Calculated properties

| compound | case | theory | remark | result |
|---|---|---|---|---|
| Ag at an W site in a-WN | mean across local environments, one per site | r²SCAN | not checked against measurements; a learned potential made the glass; only 2 sites gave a value; sites were chosen for an easy hop of the host's atom | binding energy to a neighboring W vacancy (positive = attractive) 0.14 eV |
| P on W's site in amorphous W2N | mean over sites | RPBE on r2SCAN geometries | not checked against measurements; a learned potential made the glass; some hops differ from the host atom's; sites were chosen for an easy hop of the host's atom | binding energy to a neighboring W vacancy (positive = attractive) 0.21 eV |
| K on W's site in amorphous W36Si14N50 | mean over sites | PBEsol on r2SCAN geometries | not checked against measurements; a learned potential made the glass; only 1 site gave a value; sites were chosen for an easy hop of the host's atom | binding energy to a neighboring W vacancy (positive = attractive) 0.94 eV |
| Ga on W's site in amorphous Ru46W28N26 | mean over sites | PBEsol on r2SCAN geometries | not checked against measurements; a learned potential made the glass; only 1 site gave a value; sites were chosen for an easy hop of the host's atom | binding energy to a neighboring W vacancy (positive = attractive) -0.78 eV; Q − Q_self for the vacancy hop, with W as the self-diffusing atom (barrier difference less binding) -0.25 eV |
| Re at an W site in a-Ta40W35Si25 | mean across local environments, one per site | RPBE on r2SCAN geometries | not checked against measurements; a learned potential made the glass; only 2 sites gave a value; sites were chosen for an easy hop of the host's atom | binding energy to a neighboring W vacancy (positive = attractive) 0.05 eV; Em (hop into adjacent W vacancy) 1.44 eV; Q − Q_self for the vacancy hop, with W as the self-diffusing atom (barrier difference less binding) -0.03 eV |
| Sb at an W site in a-W2C | mean across local environments, one per site | PBEsol on r2SCAN geometries | not checked against measurements; a learned potential made the glass; some hops differ from the host atom's; only 2 sites gave a value; sites were chosen for an easy hop of the host's atom | binding energy to a neighboring W vacancy (positive = attractive) 0.10 eV |